DFT-r2SCAN run on TiNb3VTe4 (Cm) finished: density = 7.43 g/cm³, energy above competing phases = 54 meV/atom, cohesive energy = 4.72 eV/atom, states at Fermi level = 0.49 per eV per atom